First-principles data

One impact of a neutral 4 eV Xe atom on clean Pt(111) surface (incidence angle 45° from the surface normal, impact parameters 0.44 and 1.89 Å to two top-layer Pt atoms, slab at 0 K, at peak force on the projectile) was studied in r²SCAN molecular dynamics (remark: one trajectory, not a mean), where its force acting on the projectile equals 4.3 eV/Å, its instantaneous distance of the projectile from the nearest platinum atom equals 2.41 Å, its projectile position along the inward surface normal, with the highest host atom as zero equals -2.02 Å and its instantaneous projectile kinetic energy equals 2.03 eV.
Within r²SCAN molecular dynamics, one impact of a neutral 15 eV He atom on clean W(100) surface (incident along the normal, on a line that passes 0.90 Å from W at the top and 1.31 Å from W 1.5 Å below the top, slab at 0 K, at the moment of the greatest force on the projectile) (remark: one trajectory, not a mean) is found to have a force acting on the projectile of 35.1 eV/Å, an instantaneous distance of the projectile from the nearest tungsten atom of 1.22 Å, a projectile position along the inward surface normal, with the highest host atom as zero of -0.70 Å and an instantaneous projectile kinetic energy of 6.06 eV.